Within HSE06-D3(BJ)//r2SCAN+rVV10 with a ωB97M-V cluster correction, the etch step (*Si)3SiBr + H2O(g) → (*Si)3Si(OH) + HBr(g) (H2O replacing Br) on Si(111), with one Br on each top Si atom (1.15 nm² cell) (remark: r2SCAN+rVV10 missed its lab check on barriers; a higher saddle may lie on the way) is found to have an E<sub>act</sub> (adsorbed reactants → TS) of 1.70 eV, an E(TS) − E(separated reactants) of 1.56 eV and a reverse barrier from the adsorbed products of 1.69 eV. Pb on La's site in cubic La2O3 [Ia-3] (on the 8a site with 6 O neighbours at a mean 2.45 Å) was studied in HSE06 (remark: this method missed its lab check), where its highest stable charge state equals 1 e and its lowest charge state that is stable equals -3 e.